DFT results

Si(001) with an overlayer of SiO2 (model 2), Si atom (bonded to 1 H at 1.46 Å, 1 O at 1.66 Å and 2 Si at 2.37 to 2.38 Å; bonded to the added H; 2.6 Å into the Si from the interface) at a regular Si-Si bond with added H and Cl (charge 0; 1.0 Å into the Si from the interface) in a stack | HSE06 ΔSCF (remark: atoms' shifts narrowly missed their lab check; one small model of the interface; the frozen core made Si's shifts 12% too large in test molecules) | Si 2p CLS vs. the average BE inside defect-free Si 1.01 eV